Simulation summary

When Pb4SnSe3Te2 (R3m) is calculated with GGA-PBE, the cell parameter a is 4.471 Å, the lattice parameter c is 54.91 Å, the ρ is 7.544 g/cm^3, the avg. NN distance rNN is 3.119 Å and the shortest nearest-neighbor distance is 3.029 Å.

When a two-dimensional crystal of GeBiAsSe₄ is calculated with r²SCAN (remark: doubtful), the IP is 4.99 eV.

When a neutral Sb-on-Ga antisite in GaAl2Sb3 (P3m1) (24-atom cell) is calculated with r²SCAN, the mean outward displacement of first-shell atoms from the defect site is 0.257 Å and the largest displacement of a host atom is 0.321 Å.

We ran GGA-PBE on InScAlN₃ (Cm) and found that its ρ is 4.659 g/cm^3, its avg. NN distance rNN is 2.000 Å, its cell parameter a is 12.41 Å, its unit cell dimension b is 3.393 Å, its lattice parameter c is 7.945 Å and its angle β between the conventional lattice vectors a and c is 102.9 degrees.